DFT results

| Compound | Symmetry | Method | Result |
|---|---|---|---|
| RbScPuCl<sub>6</sub> | #163 | r2SCAN+U | site moments (Sc) 0.16 μB; site moments (Pu) 5.32 μB |
| Co<sub>5</sub>Ni | #38 | r2SCAN | site moments (Ni) 0.78 μB |
| Ca2FeNpO6 | P-1 | r2SCAN+U | site moments (Fe) 3.34 μB; site moments (Np) 1.12 μB |
| Tl3Mn2HfSe6 | C2/m | r2SCAN+rVV10 | site moments (Mn) 4.26 μB; site moments (Hf) 0.05 μB |
| Ce<sub>6</sub>TaO<sub>12</sub> | #148 | r2SCAN+U | site moments (Ce) 0.78 μB |
| Ti3Ni2Rh | P4/mmm | r2SCAN | site moments (Ni) 0.05 μB |
| Li<sub>4</sub>FeSi<sub>2</sub>O<sub>7</sub> | #9 | r2SCAN+U | site moments (Fe) 3.33 μB |
| Rb<sub>2</sub>MnPdBr<sub>6</sub> | #225 | r2SCAN+U+rVV10 | site moments (Mn) 4.34 μB; site moments (Pd) -1.05 μB; site moments (Br) -0.07 μB |
| Co3Ni2Rh2 | C2/m | r2SCAN | site moments (Ni) 0.89 μB; site moments (Rh) 0.78 μB |
| MnRuSb6 | C2/m | r2SCAN+rVV10 | site moments (Mn) 3.40 μB; site moments (Ru) -0.10 μB |
| BaMn<sub>2</sub>O(PO<sub>4</sub>)<sub>2</sub> | #5 | r2SCAN+U | site moments (Mn) 3.26 μB |
| EuNpP<sub>2</sub> | #166 | r2SCAN | site moments (Eu) 6.58 μB; site moments (Np) 3.31 μB; site moments (P) -0.18 μB |
| PuClF2 | Cmcm | r2SCAN | site moments (Pu) 4.50 μB |
| Y2Ni4RuGa3 | P-4m2 | r2SCAN | site moments (Ru) -0.22 μB |
| Cs2PuI2Cl2 | I4/mmm | r2SCAN+rVV10 | site moments (Pu) 5.38 μB |
| MnAsTe<sub>4</sub> | #10 | r2SCAN+rVV10 | site moments (Mn) 3.46 μB |